First-principles data

r2SCAN+U gives Mn2O(AsO4) (C2/c) a volume of 12.1 Å³ per atom. r2SCAN meta-GGA gives K7Gd4Cu4Mo8O40 (P1) a volume of 15.6 Å³ per atom. r2SCAN+rVV10 predicts that hexagonal Nb2CuC (P63/mmc) has a volume of 13.8 Å³ per atom. vdW-DF-cx gives orthorhombic PbSn2Br2F4 (Fmm2) a volume of 20.9 Å³ per atom.